Q: What does r²SCAN give for tetragonal CaRh4In3 in P4/mmm, tetragonal?
A: The C11 is 239 GPa, the C12 is 84.1 GPa, the C13 is 99.6 GPa, the C33 is 214 GPa, the C44 is 73.3 GPa and the C66 is 62.5 GPa.